{"compound": "double perovskite TaScBa2O6", "space_group": "#225", "system": "Ti_Ta", "method": "r2SCAN with HSE06 band edges", "PL FWHM (300 K, electron capture, initial charge 0) [eV]": 0.59}
{"compound": "Ba2TiS4 (barium titanium sulfide)", "space_group": "#11", "system": "Nb_Ti", "method": "r2SCAN+rVV10 with HSE06 band edges", "remark": "further charges may be stable", "FWHM at 300 K of the luminescence from hole capture by a centre of charge 0 [eV]": 0.41}
{"compound": "FeAsS", "space_group": "P21/c", "system": "S vacancy", "method": "r2SCAN with HSE06 band edges", "PL FWHM (300 K, electron capture, initial charge +1) [eV]": 0.19}
{"compound": "HfS2 (hafnium sulfide)", "space_group": "#194", "system": "V_Hf", "method": "r2SCAN+rVV10 with HSE06 band edges", "FWHM at 300 K of the luminescence from hole capture by a centre of charge -2 [eV]": 0.37}
{"compound": "Tm4O4(BO3)Cl", "space_group": "P21/c", "system": "interstitial O", "method": "r2SCAN with HSE06 band edges", "PL FWHM (300 K, electron capture, initial charge -1) [eV]": 0.82}
{"compound": "KB21H18", "space_group": "#5", "system": "V_H, 4c (0.24, 0.78, 0.23)", "method": "r2SCAN with HSE06 band edges", "FWHM at 300 K of the luminescence from hole capture by a centre of charge 0 [eV]": 0.70}
{"compound": "MgCrO4", "space_group": "Cmcm", "system": "Li on Mg's site", "method": "r2SCAN with HSE06 band edges", "remark": "further charges may be stable", "PL FWHM (300 K, electron capture, initial charge 0) [eV]": 0.51}
{"compound": "Li4TaNb3O12", "space_group": "R3", "system": "O vacancy, site 9b at 0.01 0.38 0.47", "method": "DD-RSH-CAM", "remark": "further charges may be stable", "FWHM at 300 K of the luminescence from hole capture by a centre of charge +1 [eV]": 0.76}
{"compound": "WOBr4", "space_group": "#79", "system": "Se_Br", "method": "r2SCAN+rVV10 with HSE06 band edges", "remark": "further charges may be stable", "FWHM at 300 K of the luminescence from hole capture by a centre of charge -1 [eV]": 0.33}
{"compound": "KLaS2 (potassium lanthanum sulfide)", "space_group": "#166", "system": "K_La", "method": "r2SCAN+rVV10 with HSE06 band edges", "PL FWHM (300 K, electron capture, initial charge -1) [eV]": 0.43}
{"compound": "bixbyite In2O3", "space_group": "#206", "system": "Al_In, position 8a, x/a = 0, y/b = 0, z/c = 0", "method": "r2SCAN with HSE06 band edges", "PL FWHM (300 K, electron capture, initial charge +1) [eV]": 0.55}
{"compound": "MgCd4Te5 (magnesium cadmium telluride)", "space_group": "#119", "system": "Cd_i", "method": "r2SCAN+rVV10 with HSE06 band edges", "remark": "further charges may be stable", "FWHM at 300 K of the luminescence from hole capture by a centre of charge +1 [eV]": 0.29}